compound	space group	case	theory	remark	result
YPrH<sub>6</sub>	P4/mmm	-	DFT-PBE	doubtful	density of states within about 0.4 eV of the Fermi level 0.523 states/eV per atom; spin polarisation near the Fermi level 95.54 %
W<sub>4</sub>TaY	F-43m	-	DFT-r2SCAN	-	density of states within about 0.4 eV of the Fermi level 0.416 states/eV per atom
V<sub>2</sub>TaN<sub>3</sub>	P-6m2	O on the N site (next to 6 V), dopant: O, 16.7%	DFT (LDA)	-	density of states within about 0.4 eV of the Fermi level 0.279 states/eV per atom
filled skutterudite Fe<sub>4</sub>LaSb<sub>12</sub>	-	-	DFT-r2SCAN	-	density of states within about 0.4 eV of the Fermi level 0.269 states/eV per atom; spin polarisation near the Fermi level -75.21 %; largest spin moment on one atom 0.545 μB